Calculated properties

| compound | case | functional | remark | core-level C 1s binding energy (from the vacuum level of the adsorbate-free surface, calibrated to one measured line) [eV] |
|---|---|---|---|---|
| α-cristobalite SiO2(101) with 4.9 single silanols per nm² | C atom (in C2H2; bonded to H and C, and to O of the surface) of reacted C2H2 (turned into C2H3O (with OH from the slab, on Si)), coverage 0.61 per nm² | r²SCAN ΔSCF on r²SCAN+rVV10 geometries | its lab check passed, but had no case like this; other products may be lower | 292.18 |